Calculated properties

According to MACE-MPA-0 (machine-learned potential), ReMoO5 (Cc) (remark: without LO-TO splitting) has a highest optical phonon frequency at Γ of 709 cm⁻¹.